LAK on r2SCAN geometries run on amorphous phase of InGaZnO₄ (3 K/ps quench), hydroxyl's O at interstitial H (charge -1; with two electrons trapped on metals) (remark: such values missed their lab check; a learned potential made the glass; some sites may ionize in a larger cell; some sites aren't minima in HSE06; most sites include a lasting rearrangement of the glass; most sites are probably less stable than at charge +1) finished: size of the quadrupole coupling C_Q of ¹⁷O (mean over the 4 sites where it's bonded to 1 In and 1 Ga) = 6.54 MHz, size of the quadrupole coupling C_Q of ¹⁷O (mean over the 3 sites where it's bonded to 1 In and 1 Zn) = 5.84 MHz, size of the quadrupole coupling C_Q of ¹⁷O (mean over the 3 sites where it's bonded to 1 In and 2 Zn) = 5.19 MHz